First-principles data

r²SCANh gives LuAgO2 (P63/mmc) a heat of formation of -2.5 eV/atom.

PBE predicts that Zr3GeB4 (P-6m2) has a heat of formation of -0.9 eV/atom.

r²SCAN+rVV10 predicts that Ag2Pb2O3 (P-1) has a heat of formation of -0.7 eV/atom.

r2SCAN predicts that NaInSn (P3$_1$12, No. 151) (nonmagnetic calculation) has a heat of formation of -0.2 eV/atom.

r2SCAN predicts that Ba$_2$RhNbO$_6$ (P-6m2, No. 187) has a heat of formation of -2.6 eV/atom.

r2SCAN gives Li$_2$NiH$_6$ (P-3m1, No. 164) a heat of formation of -0.2 eV/atom.

r2SCAN gives Nb$_5$Rh$_3$N (P6$_3$/mcm, No. 193) a heat of formation of -0.6 eV/atom.

r2SCAN predicts that β-lithium aluminide has a heat of formation of -0.2 eV/atom. Experimentally, it has a formation enthalpy of -13 kcal/mol (298 K).

r2SCAN gives SmSbTe (I4/mmm, No. 139) a heat of formation of -1.3 eV/atom.

r2SCAN predicts that RbLuTa$_2$O$_7$ (R3, No. 146) has a heat of formation of -3.1 eV/atom.

r2SCAN gives monoclinic AcAsOSe2 (P21/m) a heat of formation of -1.7 eV/atom.

PBE gives Mg4Bi3 (R3c) a heat of formation of -0.2 eV/atom.